| Formula | Case | Functional | Remark | Result |
|---|---|---|---|---|
| underdense amorphous InGaZnO4 of density 5.24 g/cm³ | O atom (bonded to 3 In at 2.04 to 2.11 Å), quenched structure 4, no defects | HSE06 on r2SCAN geometries | such values missed their lab check; a learned potential made the glass | quadrupole coupling C_Q of ¹⁷O 5.44 MHz |
| amorphous InGaZnO_x (In/Ga/Zn molar ratio 1/1/2) | O atom (bonded to 2 In and 2 Zn; 3.53 Å from the defect) at an O vacancy holding one H (charge -1; as H on metal; the missing O was bonded to 1 In, 1 Ga and 2 Zn; nearest metals Zn at 2.0 Å, Ga at 2.0 Å, In at 2.1 Å, Zn at 2.3 Å and Zn at 3.4 Å) | r2SCAN | such values missed their lab check; a learned potential made the glass; it may ionize in a larger cell; metals trap two of the electrons, and in HSE06 such forms are almost never as stable as charge +1 | quadrupole coupling C_Q of ¹⁷O 3.75 MHz; field-gradient asymmetry η 0.08 |